DFT results

* β-Si<sub>3</sub>N<sub>4</sub>(0001) with a mixed termination of 6.0 NH<sub>2</sub> nm⁻² and 6.0 NH nm⁻², etch step (*N)2(*NH)SiF + HF(g) → (*N)2SiF2···*NH2 (HF adding across the Si-N back bond (to *NH); biaxially strained by -2%), periodic slab with a lateral area of 1.44 nm²: r2SCAN+rVV10 (remark: charges from the smooth valence density) transition-state Bader charge summed over all atoms of the incoming gas -0.26 e, combined Bader charge of the atoms originally in the gas phase, with the products still adsorbed -0.35 e
* amorphous SiO<sub>2</sub> slab terminated with OH at an areal density of 4.1 nm⁻², etch step (*O)2SiF2 + COF2(g) → (*O)SiF3 + *OCOF (COF2 breaking the Si-O back bond; once the site has reacted with 1 HF), at the silicon atom that originally has 1.57 and 1.58 Å Si-F bonds and 1.59 and 1.61 Å Si-O bonds, losing the 1.61 Å bond, 1.45 nm² per cell: r2SCAN+rVV10 (remark: one patch of a glass that a learned potential made; one site of one small amorphous model; the surface is metastable, as it has a lower form; charges from the smooth valence density) transition-state Bader charge summed over all atoms of the incoming gas -0.26 e, combined Bader charge of the atoms originally in the gas phase, with the products still adsorbed -0.26 e
* bare wurtzite ZnO(10-10), etch step CF4(g) → CF3 (on 1 O) + F (on 2 Zn) (CF4 breaking its C-F bond), 1.34 nm² cell: r2SCAN+rVV10 (remark: charges from the smooth valence density) transition-state Bader charge summed over all atoms of the incoming gas -0.26 e, combined Bader charge of the atoms originally in the gas phase, with the products still adsorbed -0.24 e
* clean AlN(10-10) surface, etch step COF2(g) → COF (on 1 Al and 1 N) + F (on 1 Al) (COF2 breaking its C-F bond), periodic slab with a lateral area of 0.93 nm²: r2SCAN+rVV10 (remark: charges from the smooth valence density) combined Bader charge of the atoms originally in the gas phase, with the products still adsorbed -0.68 e